Crystal	Space group	Method	Tuned share of exact exchange at short range [%]	Spread of the Wannier function that it's tuned on [Å²]
rhombohedral NaSbTe₂	R3̄m, no. 166	an optimally tuned hybrid (PBE-based)	21.6	4.68
orthorhombic CaLuAgTe₃	Pnma, no. 62	an optimally tuned hybrid (PBE-based)	38.3	3.22